Relaxed structures from a DFT study of Cu on Zn's site in MgZnSe2 (P-4m2)

They can include metastable forms and reference structures, such as a clean host or a free molecule. Learned potentials proposed many of the starting structures, and made any amorphous part.

A periodic cell (CuMg12Se24Zn11, charge -1), relaxed in r2SCAN+rVV10 with forces of up to 0.11 eV/Å left:
48
Lattice="-4.0806 -8.1612 -5.8158 4.0806 -8.1612 5.8158 -8.1612 4.0806 5.8158" pbc="T T T"
Mg -4.091 -8.125 -5.783
Zn -6.089 -6.113 -2.958
Zn -2.036 -10.174 -2.871
Cu -2.041 -6.137 -2.9
Se -2.047 -4.113 -1.553
Se -2.034 -12.248 -1.524
Se -6.122 -8.15 -1.529
Se -2.044 -8.14 -1.545
Se -6.132 -4.085 -1.526
Mg -0.004 -12.272 0.031
Mg -4.074 -12.24 0.001
Mg -8.162 -8.153 -0.005
Mg -4.05 -8.158 -0.03
Mg -0.036 -8.167 -0.031
Mg -4.053 -4.07 -0.035
Mg -0.044 -4.067 -0.033
Mg -8.156 -4.046 0.032
Se 0.032 -14.279 1.549
Se -4.087 -10.193 1.524
Se 0.005 -10.195 1.518
Se -8.158 -6.122 1.527
Se -4.082 -6.114 1.512
Se 0.002 -6.117 1.503
Se -4.073 -2.041 1.522
Se 0.017 -2.043 1.519
Se -8.191 -2.042 1.553
Zn -6.118 -10.204 2.926
Zn -2.033 -10.209 2.904
Zn 2.028 -10.236 2.947
Zn -6.117 -6.12 2.911
Zn -2.036 -6.119 2.891
Zn 2.033 -6.122 2.906
Zn -6.15 -2.043 2.868
Zn -2.024 -2.026 2.895
Se -6.126 -12.244 4.311
Se -6.118 -8.159 4.306
Se -2.046 -8.156 4.288
Se 2.042 -8.156 4.29
Se -6.118 -4.075 4.294
Se -2.038 -4.076 4.288
Se -6.126 -0.007 4.296
Mg 0.001 -8.161 5.814
Mg -4.081 -4.085 5.818
Mg -4.074 -8.196 5.851
Se -4.092 -6.12 7.343
Se -0.019 -6.119 7.342
Se -4.076 -2.038 7.34
Zn -2.057 -6.125 8.736

A periodic cell (CuMg12Se24Zn11, charge +1, net moment 2 μB), relaxed in r2SCAN+rVV10:
48
Lattice="-4.0806 -8.1612 -5.8158 4.0806 -8.1612 5.8158 -8.1612 4.0806 5.8158" pbc="T T T"
Zn -6.088 -6.122 -2.904
Se -2.039 -12.22 -1.534
Se -6.128 -8.155 -1.533
Se -2.056 -8.102 -1.547
Se -6.099 -4.078 -1.54
Se -2.04 -4.128 -1.529
Mg -4.085 -12.231 -0.007
Mg -4.103 -8.145 0.022
Mg -0.001 -8.147 0.02
Mg -8.154 -4.091 -0.029
Mg -4.091 -4.086 0.028
Mg 0.009 -4.084 0.029
Se 0.066 -14.287 1.53
Se -4.071 -10.197 1.517
Se 0.003 -10.211 1.529
Se -8.164 -6.109 1.529
Se -4.087 -6.118 1.544
Se -8.221 -2.056 1.536
Se -4.117 -2.036 1.54
Se -0.027 -2.023 1.535
Se -0.011 -6.119 1.551
Zn -6.114 -10.204 2.889
Zn -2.043 -10.194 2.905
Zn -10.208 -6.095 2.877
Zn -6.124 -6.124 2.916
Zn -2.054 -6.121 2.928
Cu -10.198 -2.025 2.906
Zn -6.154 -2.041 2.933
Zn -2.065 -2.042 2.926
Se -6.106 -12.241 4.269
Se -6.115 -8.171 4.276
Se -2.037 -8.169 4.295
Se 2.042 -8.178 4.285
Se -6.141 -4.085 4.294
Se -2.054 -4.078 4.297
Se -6.132 0.007 4.286
Mg -8.144 -8.152 5.79
Mg -4.085 -8.164 5.798
Mg 0.001 -8.164 5.817
Mg -4.091 -4.083 5.821
Mg -4.088 0.001 5.825
Se -4.063 -6.136 7.345
Se 0.038 -6.115 7.335
Se -4.085 -2.041 7.344
Zn -6.107 -6.142 8.7
Zn -2.014 -6.121 8.72
Zn -6.119 -2.04 8.712
Mg -4.062 -4.091 11.601

A periodic cell (CuMg12Se24Zn11, charge +3, net moment 2 μB), relaxed in r2SCAN+rVV10:
48
Lattice="-4.0806 -8.1612 -5.8158 4.0806 -8.1612 5.8158 -8.1612 4.0806 5.8158" pbc="T T T"
Zn -2.006 -10.192 -2.856
Zn -6.627 -6.104 -2.566
Cu -2.052 -6.143 -2.515
Se -1.992 -12.239 -1.472
Se -6.125 -8.174 -1.515
Se -6.126 -4.035 -1.486
Se -2.001 -8.178 -1.38
Se -2.001 -4.08 -1.4
Mg -8.273 -4.157 -0.113
Mg -4.094 -12.198 -0.036
Mg -8.18 -8.136 0.032
Mg -4.117 -8.133 0.055
Mg -4.084 -4.131 0.053
Mg 0.045 -4.104 0.126
Mg 0.034 -8.148 0.151
Se 0.833 -14.279 1.193
Se -9.009 -2.005 1.205
Se -4.085 -10.2 1.505
Se -8.197 -6.064 1.519
Se -4.06 -2.053 1.514
Se 0.015 -10.223 1.636
Se -4.035 -6.124 1.565
Se 0.043 -2.021 1.61
Se 0.021 -6.12 1.653
Zn -6.16 -10.223 2.8
Zn -6.121 -6.073 2.806
Zn -2.093 -10.172 2.896
Zn -2.036 -2.063 2.901
Zn 2.063 -10.217 2.96
Zn -2.033 -6.121 2.991
Zn -5.647 -2.045 3.294
Se -6.12 -12.302 4.088
Se -6.181 -8.138 4.086
Se -2.061 -8.191 4.33
Se 2.098 -8.171 4.344
Se -6.188 -4.12 4.307
Se -2.071 -4.064 4.31
Se -6.154 0.043 4.301
Mg -4.206 -8.018 5.635
Mg -8.063 -7.99 5.75
Mg -8.031 3.906 5.717
Mg 0.011 -8.197 5.796
Mg -4.111 -4.119 5.819
Se 0.002 -6.123 7.245
Se -4.139 -6.171 7.33
Se -4.131 -2.055 7.297
Zn -2.051 -6.19 8.576
Zn -6.07 -2.041 8.766

A periodic cell (CuMg12Se24Zn11, net moment 1 μB), relaxed in r2SCAN+rVV10 with forces of up to 0.12 eV/Å left:
48
Lattice="-4.0806 -8.1612 -5.8158 4.0806 -8.1612 5.8158 -8.1612 4.0806 5.8158" pbc="T T T"
Zn -6.109 -6.124 -2.932
Se -2.036 -12.216 -1.53
Se -6.13 -8.157 -1.525
Se -2.049 -8.09 -1.524
Se -6.123 -4.086 -1.534
Se -2.032 -4.142 -1.518
Mg -0.008 -16.303 -0.006
Mg 0.004 -12.272 0.005
Mg -4.08 -12.239 -0.001
Mg -8.166 -8.151 0.003
Mg -4.088 -8.149 -0.003
Mg -4.08 -4.089 -0.008
Mg 0.003 -4.074 0.004
Mg -8.159 -4.049 0
Se -4.079 -10.196 1.518
Se 0.002 -10.214 1.518
Se -8.161 -6.101 1.528
Se -4.088 -6.119 1.531
Se 0.004 -6.116 1.533
Se -4.079 -2.047 1.518
Se 0 -2.023 1.528
Se 0.025 -14.296 1.551
Se -8.193 -2.041 1.559
Zn -6.115 -10.203 2.91
Zn -2.04 -10.204 2.906
Zn -10.201 -6.067 2.906
Zn -6.122 -6.119 2.918
Zn -2.044 -6.12 2.909
Cu -10.209 -2.033 2.886
Zn -6.137 -2.037 2.885
Zn -2.046 -2.036 2.908
Se -6.123 -12.241 4.291
Se -6.119 -8.164 4.296
Se -2.039 -8.162 4.287
Se 2.034 -8.181 4.278
Se -6.12 -4.074 4.294
Se -2.041 -4.078 4.293
Se -6.121 -0.003 4.292
Mg -4.075 -8.191 5.82
Mg -0.002 -8.165 5.816
Mg -8.163 -4.071 5.812
Mg -4.083 -4.086 5.818
Se -4.081 -6.137 7.34
Se -0.005 -6.12 7.333
Se -4.078 -2.038 7.342
Zn -6.117 -6.171 8.723
Zn -2.038 -6.124 8.729
Zn -6.117 -2.037 8.722

A periodic cell (CuMg12Se24Zn11, charge +2, net moment 3 μB), relaxed in r2SCAN+rVV10:
48
Lattice="-4.0806 -8.1612 -5.8158 4.0806 -8.1612 5.8158 -8.1612 4.0806 5.8158" pbc="T T T"
Zn -6.162 -6.112 -2.875
Se -2.064 -8.128 -1.626
Se -2.046 -4.101 -1.629
Se -2.046 -12.247 -1.516
Se -6.138 -8.168 -1.541
Se -6.12 -4.061 -1.527
Mg -8.165 -8.164 0.016
Mg -4.102 -8.147 -0.005
Mg -0.015 -8.14 -0.021
Mg -12.206 -4.081 0
Mg -8.158 -4.079 0.021
Mg -4.08 -4.104 -0.002
Se -4.063 -10.189 1.511
Se -0.004 -10.187 1.519
Se -8.157 -6.12 1.545
Se -4.082 -6.128 1.525
Se -0.018 -6.125 1.539
Se -4.081 -2.051 1.505
Se -0.024 -2.051 1.522
Se 0.015 -14.279 1.614
Se -8.185 -2.035 1.627
Zn -6.097 -10.195 2.895
Zn -2.041 -10.186 2.906
Zn -10.214 -6.161 2.868
Zn -6.111 -6.136 2.919
Zn -2.058 -6.122 2.925
Zn -2.06 -2.053 2.917
Cu -10.205 -2.038 2.883
Zn -6.071 -2.048 2.944
Se -6.095 -12.229 4.292
Se -6.123 -8.173 4.299
Se -2.049 -8.169 4.303
Se 2.061 -8.157 4.295
Se -6.13 -4.092 4.288
Se -2.059 -4.083 4.287
Se -6.12 0.002 4.287
Mg -8.15 -8.157 5.819
Mg -4.092 -8.155 5.821
Mg 0.003 -8.159 5.81
Mg -4.086 -4.073 5.822
Mg -0.019 -4.069 5.818
Mg -8.17 -0.021 5.799
Se 0.008 -6.116 7.332
Se -4.053 -6.119 7.354
Se -4.075 -2.041 7.359
Zn -6.108 -6.078 8.677
Zn -2.012 -6.112 8.738
Zn -6.119 -2.036 8.701

A periodic cell (CuMg24Se48Zn23, charge -1), relaxed in r2SCAN+rVV10:
96
Lattice="0 8.1612 11.6317 8.1612 -12.2419 0 8.1612 12.2419 0" pbc="T T T"
Mg 8.16 -12.206 0.035
Mg 8.158 -8.197 0.03
Mg 4.074 -4.075 0.002
Mg 8.155 -4.087 0.001
Mg 12.238 -4.09 0.005
Mg 4.075 0.035 0.034
Mg 8.151 0.007 -0.001
Mg 12.243 0.005 -0.001
Mg 4.078 4.043 0.035
Mg 8.159 8.166 0.004
Se 8.183 -10.2 1.542
Se 8.162 -6.114 1.52
Se 4.073 -2.049 1.525
Se 8.158 -2.04 1.522
Se 12.243 -2.04 1.523
Se 4.056 2.038 1.543
Se 8.164 2.042 1.528
Se 12.235 2.042 1.526
Se 4.072 6.126 1.524
Se 8.155 6.118 1.527
Se 12.24 6.119 1.526
Se 8.165 10.194 1.523
Zn 10.195 -6.163 2.944
Zn 6.128 -6.129 2.908
Zn 6.111 -2.033 2.909
Zn 10.2 -2.037 2.906
Cu 2.039 2.031 2.91
Zn 6.078 2.042 2.87
Zn 10.2 2.039 2.898
Zn 14.321 2.044 2.867
Zn 6.107 6.111 2.911
Zn 10.198 6.111 2.909
Zn 6.129 10.21 2.909
Zn 10.2 10.235 2.95
Se 6.118 -4.081 4.292
Se 10.196 -4.07 4.285
Se 2.039 0.017 4.275
Se 6.129 0.004 4.293
Se 10.199 0.004 4.291
Se 14.27 0.006 4.291
Se 2.033 4.058 4.272
Se 6.124 4.077 4.296
Se 10.196 4.072 4.294
Se 14.268 4.077 4.293
Se 10.199 8.143 4.288
Se 6.116 8.161 4.293
Mg 8.163 -4.083 5.821
Mg 4.045 0.002 5.783
Mg 8.155 -0.002 5.814
Mg 12.244 -0.001 5.813
Mg 0.029 4.085 5.783
Mg 4.037 4.085 5.781
Mg 8.15 4.076 5.812
Mg 12.241 4.076 5.812
Mg 4.069 8.158 5.819
Mg 8.161 8.168 5.817
Mg 12.234 8.166 5.819
Mg 8.191 12.245 5.783
Se 8.151 -6.124 7.349
Se 8.164 -2.041 7.348
Se 4.086 2.044 7.333
Se 8.168 2.039 7.34
Se 12.233 2.039 7.341
Se 4.084 6.117 7.347
Se 8.161 6.119 7.339
Se 12.239 6.117 7.34
Se 4.075 10.202 7.346
Se 8.148 10.207 7.348
Se 12.253 10.207 7.349
Se 8.15 14.286 7.335
Zn 6.124 -2.04 8.736
Zn 10.201 -2.04 8.744
Zn 6.117 2.041 8.71
Zn 10.2 2.032 8.73
Zn 2.037 6.125 8.726
Zn 6.12 6.117 8.723
Zn 10.2 6.118 8.721
Zn 14.278 6.117 8.728
Zn 6.115 10.202 8.734
Zn 10.2 10.203 8.714
Zn 6.12 14.282 8.715
Zn 10.2 14.285 8.699
Se 6.122 0.012 10.101
Se 10.2 0.006 10.112
Se 2.036 4.075 10.102
Se 6.116 4.076 10.104
Se 10.198 4.081 10.105
Se 14.278 4.076 10.109
Se 2.037 8.154 10.109
Se 6.113 8.152 10.104
Se 10.198 8.159 10.103
Se 14.284 8.152 10.107
Se 10.199 12.248 10.098
Se 6.113 12.252 10.104
Mg 8.154 12.238 11.629
Mg 12.242 12.238 11.627

A periodic cell (CuMg24Se48Zn23, charge +1, net moment 2 μB), relaxed in r2SCAN+rVV10:
96
Lattice="0 8.1612 11.6317 8.1612 -12.2419 0 8.1612 12.2419 0" pbc="T T T"
Mg 8.181 -8.171 0.011
Mg 0.015 0.012 0.005
Mg 4.088 0.016 0.006
Mg 4.086 4.066 0.001
Mg 8.164 4.082 0.002
Mg 12.247 4.082 0.006
Se 8.163 -6.125 1.523
Se 4.086 -2.026 1.528
Se 8.164 -2.045 1.525
Se 12.245 -2.048 1.524
Se 8.181 2.038 1.522
Se 12.237 2.035 1.525
Se 4.087 6.111 1.522
Se 8.162 6.128 1.525
Se 12.248 6.129 1.524
Se 8.159 10.211 1.525
Se 8.156 -10.203 1.615
Se 4.099 2.047 1.602
Zn 6.12 -6.12 2.905
Zn 10.208 -6.118 2.878
Zn 6.127 -2.042 2.906
Zn 10.204 -2.043 2.898
Cu 2.053 2.04 2.853
Zn 6.171 2.042 2.924
Zn 10.206 2.041 2.909
Zn 14.242 2.041 2.933
Zn 6.127 6.122 2.904
Zn 10.205 6.126 2.893
Zn 6.118 10.2 2.906
Zn 10.203 10.204 2.88
Se 2.028 0.044 4.233
Se 2.038 4.039 4.229
Se 6.124 -4.082 4.282
Se 10.207 -4.097 4.282
Se 6.127 -0.002 4.287
Se 10.201 -0.005 4.285
Se 14.27 -0.006 4.292
Se 6.134 4.085 4.291
Se 10.205 4.09 4.286
Se 14.272 4.087 4.293
Se 6.127 8.16 4.282
Se 10.206 8.177 4.282
Mg 8.162 -4.087 5.805
Mg 4.08 0.024 5.794
Mg 8.165 0.002 5.814
Mg 12.232 0.001 5.816
Mg 4.088 4.058 5.801
Mg 8.172 4.086 5.821
Mg 12.237 4.088 5.822
Mg 4.089 8.157 5.807
Mg 8.164 8.168 5.81
Mg 12.249 8.168 5.81
Mg 8.153 12.259 5.805
Mg 8.157 16.303 5.802
Se 8.176 -6.13 7.332
Se 8.163 -2.045 7.328
Se 8.163 2.039 7.341
Se 12.246 2.041 7.34
Se 4.072 6.111 7.33
Se 8.164 6.13 7.343
Se 12.248 6.133 7.345
Se 4.086 10.198 7.331
Se 8.177 10.212 7.333
Se 12.234 10.218 7.328
Se 4.083 2.036 7.355
Se 8.168 14.282 7.351
Zn 6.124 -2.03 8.704
Zn 10.205 -2.033 8.701
Zn 6.134 2.038 8.735
Zn 10.206 2.041 8.712
Zn 2.043 6.123 8.728
Zn 6.12 6.117 8.714
Zn 10.205 6.12 8.72
Zn 14.291 6.119 8.717
Zn 6.126 10.207 8.706
Zn 10.205 10.203 8.731
Zn 6.118 14.281 8.729
Zn 10.203 14.282 8.741
Se 6.134 -0.013 10.117
Se 10.209 -0.009 10.105
Se 2.045 4.089 10.111
Se 6.125 4.083 10.104
Se 10.205 4.075 10.098
Se 14.286 4.083 10.104
Se 2.05 8.181 10.107
Se 6.12 8.168 10.096
Se 10.209 8.158 10.102
Se 14.297 8.175 10.098
Se 6.124 12.236 10.107
Se 10.208 12.241 10.113
Mg 4.087 4.088 11.629
Mg 8.167 4.084 11.623
Mg 12.242 4.079 11.621
Mg 8.165 8.158 11.627
Mg 12.249 8.158 11.628
Mg 8.162 16.325 11.625

A periodic cell (CuMg24Se48Zn23, net moment 1 μB), relaxed in r2SCAN+rVV10:
96
Lattice="0 8.1612 11.6317 8.1612 -12.2419 0 8.1612 12.2419 0" pbc="T T T"
Mg 8.167 -8.2 0.003
Mg 4.079 -4.068 0
Mg 8.164 -4.095 0.001
Se 8.178 -10.228 1.548
Se 8.166 -6.146 1.525
Se 4.079 -2.02 1.523
Se 8.162 -2.047 1.52
Se 12.242 -2.049 1.521
Se 4.062 2.037 1.544
Se 8.163 2.041 1.524
Se 12.236 2.038 1.521
Se 4.081 6.101 1.521
Se 8.16 6.126 1.52
Se 12.243 6.127 1.521
Se 8.158 10.218 1.519
Zn 10.207 -6.181 2.91
Zn 6.122 -6.128 2.904
Zn 10.201 -2.056 2.902
Zn 6.121 -2.036 2.903
Cu 2.038 2.048 2.888
Zn 6.106 2.048 2.885
Zn 10.2 2.04 2.901
Zn 14.291 2.038 2.886
Zn 6.121 6.115 2.904
Zn 10.202 6.136 2.9
Zn 6.12 10.205 2.904
Zn 10.197 10.255 2.899
Se 6.12 -4.082 4.279
Se 10.202 -4.114 4.278
Se 6.124 0.005 4.281
Se 10.199 -0.009 4.282
Se 14.272 0.001 4.284
Se 2.024 0.069 4.287
Se 2.05 4.018 4.314
Se 6.128 4.081 4.289
Se 10.201 4.091 4.282
Se 14.279 4.076 4.285
Se 6.119 8.16 4.279
Se 10.201 8.196 4.279
Mg 8.158 -4.088 5.809
Mg 4.082 0.028 5.805
Mg 8.157 0 5.81
Mg 12.238 0 5.811
Mg 4.091 4.075 5.82
Mg 8.162 4.079 5.812
Mg 12.242 4.077 5.809
Mg 4.081 8.156 5.809
Mg 8.156 8.164 5.808
Mg 12.244 8.165 5.809
Mg 8.144 12.259 5.816
Mg 8.158 16.311 5.812
Se 8.163 -6.125 7.337
Se 8.162 -2.044 7.332
Se 8.163 2.038 7.341
Se 12.241 2.039 7.34
Se 4.082 6.121 7.34
Se 8.162 6.122 7.336
Se 12.238 6.119 7.332
Se 4.08 10.199 7.332
Se 8.166 10.205 7.331
Se 12.235 10.214 7.325
Se 4.087 2.044 7.358
Se 8.156 14.285 7.354
Zn 6.118 -2.04 8.709
Zn 10.202 -2.041 8.713
Zn 6.127 2.039 8.728
Zn 10.202 2.036 8.72
Zn 2.041 6.12 8.719
Zn 6.122 6.121 8.719
Zn 10.201 6.118 8.717
Zn 14.28 6.117 8.711
Zn 6.123 10.202 8.712
Zn 10.202 10.202 8.72
Zn 6.117 14.282 8.725
Zn 10.201 14.282 8.726
Se 6.126 -0.007 10.101
Se 10.202 -0.005 10.097
Se 2.04 4.082 10.104
Se 6.124 4.083 10.106
Se 10.201 4.077 10.099
Se 14.279 4.083 10.104
Se 2.037 8.162 10.093
Se 6.124 8.163 10.094
Se 10.2 8.159 10.098
Se 14.273 8.158 10.086
Se 6.122 12.239 10.098
Se 10.203 12.241 10.103
Mg 8.152 -4.063 11.615
Mg 12.238 4.069 11.629
Mg 4.079 8.189 11.622
Mg 8.16 8.163 11.629
Mg 12.24 8.16 11.627
Mg 4.083 12.213 11.626
Mg 8.161 12.24 11.628
Mg 12.243 12.241 11.629
Mg 8.16 16.331 11.629

A periodic cell (CuMg24Se48Zn23, charge +2, net moment 3 μB), relaxed in r2SCAN+rVV10:
96
Lattice="0 8.1612 11.6317 8.1612 -12.2419 0 8.1612 12.2419 0" pbc="T T T"
Mg 8.176 -8.16 0.014
Mg 0.014 -0.008 0.005
Mg 4.075 0.002 0.011
Mg 4.08 4.091 0.003
Mg 12.24 4.088 0
Se 8.163 -6.117 1.534
Se 4.08 -2.044 1.531
Se 8.158 -2.04 1.531
Se 12.243 -2.041 1.534
Se 8.162 2.038 1.523
Se 12.243 2.042 1.527
Se 4.092 6.128 1.526
Se 8.165 6.122 1.532
Se 12.245 6.125 1.537
Se 8.153 10.199 1.53
Se 8.179 -10.212 1.598
Se 4.058 2.055 1.588
Zn 6.119 -6.118 2.91
Zn 10.214 -6.097 2.88
Zn 6.124 -2.049 2.91
Zn 10.201 -2.042 2.902
Cu 2.043 2.036 2.888
Zn 6.152 2.044 2.925
Zn 10.201 2.038 2.91
Zn 14.251 2.036 2.929
Zn 6.134 6.127 2.913
Zn 10.202 6.12 2.906
Zn 6.115 10.195 2.914
Zn 10.193 10.178 2.883
Se 2.007 0.032 4.23
Se 2.045 4.047 4.225
Se 6.127 -4.081 4.291
Se 10.205 -4.088 4.29
Se 6.124 0.001 4.286
Se 10.198 -0.003 4.29
Se 14.269 -0.004 4.289
Se 6.133 4.083 4.291
Se 10.204 4.081 4.293
Se 14.279 4.081 4.287
Se 6.124 8.16 4.288
Se 10.202 8.168 4.294
Mg 8.162 -4.088 5.816
Mg 4.069 0.017 5.789
Mg 8.163 -0.005 5.827
Mg 12.23 -0.003 5.828
Mg 4.088 4.068 5.802
Mg 8.167 4.086 5.832
Mg 12.239 4.087 5.832
Mg 4.088 8.161 5.812
Mg 8.155 8.164 5.816
Mg 12.249 8.162 5.816
Mg 8.138 12.248 5.813
Mg 8.157 16.304 5.805
Se 8.182 -6.134 7.339
Se 8.167 -2.049 7.349
Se 4.067 2.036 7.34
Se 4.066 6.114 7.332
Se 4.082 10.194 7.347
Se 8.17 10.205 7.34
Se 12.23 10.219 7.329
Se 8.171 14.277 7.345
Se 8.159 2.039 7.358
Se 12.245 2.039 7.357
Se 8.161 6.133 7.36
Se 12.25 6.134 7.363
Zn 6.12 -2.037 8.706
Zn 10.207 -2.041 8.717
Zn 6.116 2.033 8.724
Zn 10.204 2.032 8.728
Zn 2.045 6.119 8.73
Zn 6.109 6.12 8.715
Zn 10.204 6.116 8.727
Zn 14.299 6.116 8.724
Zn 6.122 10.206 8.713
Zn 10.201 10.207 8.717
Zn 6.124 14.276 8.728
Zn 10.199 14.284 8.735
Se 6.131 -0.013 10.112
Se 10.204 -0.014 10.116
Se 2.04 4.084 10.106
Se 6.118 4.08 10.091
Se 10.202 4.073 10.101
Se 14.287 4.077 10.097
Se 2.044 8.17 10.111
Se 6.112 8.169 10.103
Se 10.213 8.167 10.092
Se 14.298 8.176 10.097
Se 6.118 12.23 10.111
Se 10.205 12.239 10.102
Mg 4.081 4.074 11.622
Mg 8.157 4.086 11.619
Mg 12.247 4.09 11.621
Mg 8.167 8.155 11.619
Mg 12.249 8.155 11.627
Mg 8.163 12.248 11.629
Mg 8.16 16.315 11.624

A periodic cell (CuMg12Se24Zn11, charge +2, net moment 3 μB), relaxed in HSE06:
48
Lattice="-4.0806 -8.1612 -5.8158 4.0806 -8.1612 5.8158 -8.1612 4.0806 5.8158" pbc="T T T"
Zn -6.186 -6.108 -2.841
Se -2.065 -8.146 -1.637
Se -2.035 -4.089 -1.638
Se -2.041 -12.248 -1.504
Se -6.143 -8.174 -1.54
Se -6.131 -4.051 -1.513
Mg -8.163 -8.171 0.022
Mg -4.119 -8.143 0.002
Mg -12.202 -4.089 -0.005
Mg -8.168 -4.089 0.023
Mg -4.095 -4.115 -0.002
Se -4.066 -10.185 1.501
Se -0.018 -10.183 1.511
Se -8.149 -6.124 1.534
Se -4.076 -6.127 1.521
Se -0.021 -6.125 1.532
Se -4.082 -2.057 1.491
Se -0.038 -2.054 1.508
Se -0.009 -14.278 1.622
Se -8.167 -2.033 1.644
Zn -10.212 -6.189 2.834
Zn -6.103 -10.192 2.893
Zn -2.054 -10.179 2.911
Zn -6.106 -6.141 2.918
Zn -2.058 -6.129 2.932
Zn -2.065 -2.06 2.923
Cu -10.21 -2.04 2.875
Zn -6.045 -2.051 2.97
Se -6.094 -12.221 4.298
Se -6.111 -8.175 4.305
Se -2.051 -8.17 4.315
Se 2.057 -8.155 4.311
Se -6.125 -4.101 4.293
Se -2.057 -4.086 4.292
Se -6.11 0.009 4.284
Mg -0.007 -8.159 5.812
Mg -8.137 -8.145 5.812
Mg -4.089 -8.144 5.822
Mg -8.159 -4.052 5.798
Mg -4.08 -4.069 5.821
Mg -0.024 -4.064 5.816
Mg -8.144 -0.03 5.804
Se -4.047 -6.113 7.347
Se 0.012 -6.114 7.326
Se -4.077 -2.043 7.351
Zn -6.109 -6.051 8.648
Zn -2.01 -6.102 8.742
Zn -6.12 -2.038 8.692

A periodic cell (CuMg12Se24Zn11, charge +1, net moment 2 μB), relaxed in HSE06:
48
Lattice="-4.0806 -8.1612 -5.8158 4.0806 -8.1612 5.8158 -8.1612 4.0806 5.8158" pbc="T T T"
Zn -6.083 -6.121 -2.889
Se -2.037 -12.213 -1.525
Se -6.124 -8.158 -1.524
Se -2.052 -8.086 -1.54
Se -6.092 -4.075 -1.528
Se -2.039 -4.137 -1.504
Mg -4.109 -8.138 0.026
Mg 0.007 -8.142 0.028
Mg -8.158 -4.106 -0.041
Mg -4.095 -4.084 0.04
Mg 0.016 -4.084 0.039
Se 0.082 -14.296 1.513
Se -4.067 -10.195 1.508
Se 0.001 -10.213 1.519
Se -8.166 -6.112 1.516
Se -4.084 -6.116 1.541
Se -0.009 -6.118 1.55
Se -8.239 -2.067 1.517
Se -4.13 -2.036 1.534
Se -0.032 -2.023 1.532
Zn -6.114 -10.2 2.885
Zn -2.042 -10.193 2.908
Zn -10.208 -6.096 2.867
Zn -6.128 -6.119 2.911
Zn -2.053 -6.122 2.934
Cu -10.199 -2.009 2.908
Zn -6.16 -2.044 2.942
Zn -2.076 -2.045 2.926
Se -6.106 -12.242 4.264
Se -6.116 -8.165 4.275
Se -2.038 -8.17 4.308
Se 2.043 -8.183 4.292
Se -6.147 -4.086 4.302
Se -2.054 -4.079 4.306
Se -6.139 0.006 4.291
Mg -4.094 -8.157 5.795
Mg 0.002 -8.165 5.82
Mg -8.137 -8.146 5.784
Mg -4.095 -4.082 5.82
Mg -0.004 -4.071 5.81
Mg -4.091 -0.001 5.818
Se -4.061 -6.136 7.339
Se 0.055 -6.116 7.327
Se -4.085 -2.04 7.334
Zn -6.107 -6.144 8.696
Zn -2.005 -6.124 8.712
Zn -6.115 -2.04 8.716
Mg -4.055 -4.105 11.592

A periodic cell (CuMg12Se24Zn11, net moment 1 μB), relaxed in HSE06:
48
Lattice="-4.0806 -8.1612 -5.8158 4.0806 -8.1612 5.8158 -8.1612 4.0806 5.8158" pbc="T T T"
Zn -6.117 -6.124 -2.923
Se -2.037 -12.211 -1.528
Se -6.135 -8.159 -1.521
Se -2.053 -8.077 -1.51
Se -6.124 -4.082 -1.529
Se -2.029 -4.15 -1.492
Mg -8.167 -8.153 0.008
Mg -4.106 -8.145 0.009
Mg -8.159 -4.064 -0.005
Mg -4.093 -4.09 0.004
Se 0.002 -14.304 1.527
Se -4.076 -10.198 1.512
Se 0 -10.209 1.508
Se -8.162 -6.105 1.524
Se -4.087 -6.118 1.536
Se 0.002 -6.116 1.535
Se -8.167 -2.041 1.529
Se -4.08 -2.043 1.515
Se -0.005 -2.028 1.522
Zn -6.117 -10.2 2.903
Zn -2.036 -10.204 2.904
Zn -10.202 -6.066 2.9
Zn -6.126 -6.118 2.919
Zn -2.043 -6.12 2.915
Cu -10.207 -2.031 2.884
Zn -6.13 -2.037 2.893
Zn -2.047 -2.038 2.911
Se -6.119 -12.238 4.288
Se -6.12 -8.165 4.294
Se -2.039 -8.166 4.291
Se 2.036 -8.188 4.278
Se -6.118 -4.076 4.297
Se -2.044 -4.079 4.299
Se -6.115 0.001 4.294
Mg -8.158 -8.183 5.816
Mg -4.076 -8.177 5.814
Mg 0.001 -8.164 5.812
Mg -8.148 -4.065 5.821
Mg -4.084 -4.084 5.822
Mg 0.002 -4.08 5.812
Mg -8.14 0.001 5.83
Se -4.08 -6.132 7.336
Se -0.003 -6.122 7.329
Se -4.082 -2.038 7.338
Zn -6.119 -6.174 8.717
Zn -2.038 -6.122 8.725
Zn -6.117 -2.037 8.726
Mg -4.086 -4.077 11.615

A periodic cell (CuMg12Se24Zn11, charge -1), relaxed in HSE06:
48
Lattice="-4.0806 -8.1612 -5.8158 4.0806 -8.1612 5.8158 -8.1612 4.0806 5.8158" pbc="T T T"
Zn -6.093 -6.116 -2.95
Zn -2.037 -10.173 -2.871
Cu -2.041 -6.13 -2.905
Se -2.037 -12.249 -1.522
Se -6.124 -8.155 -1.522
Se -2.041 -8.155 -1.53
Se -6.131 -4.086 -1.524
Se -2.045 -4.092 -1.534
Mg -0.011 -16.289 0.03
Mg -0.005 -12.271 0.029
Mg -4.075 -12.241 0.001
Mg -8.161 -8.155 -0.003
Mg -4.05 -8.161 -0.028
Mg -0.031 -8.168 -0.028
Mg -4.055 -4.07 -0.032
Mg -0.038 -4.069 -0.029
Mg -8.155 -4.049 0.028
Se 0.009 -14.28 1.532
Se -4.089 -10.197 1.523
Se 0.004 -10.195 1.519
Se -8.161 -6.123 1.523
Se -4.084 -6.116 1.511
Se 0.003 -6.118 1.506
Se -8.171 -2.041 1.533
Se -4.072 -2.039 1.52
Se 0.014 -2.043 1.518
Zn -6.12 -10.202 2.927
Zn -2.034 -10.209 2.906
Zn 2.032 -10.235 2.946
Zn -6.119 -6.118 2.91
Zn -2.038 -6.119 2.891
Zn 2.034 -6.122 2.906
Zn -6.149 -2.041 2.868
Zn -2.025 -2.027 2.897
Se -6.126 -12.244 4.309
Se -6.12 -8.156 4.306
Se -2.044 -8.154 4.29
Se 2.04 -8.156 4.293
Se -6.116 -4.075 4.296
Se -2.037 -4.077 4.291
Se -6.121 -0.006 4.298
Mg -4.075 -8.194 5.846
Mg 0 -8.16 5.814
Mg -4.081 -4.084 5.816
Se -4.088 -6.118 7.337
Se -0.019 -6.119 7.338
Se -4.076 -2.039 7.336
Zn -2.056 -6.123 8.735
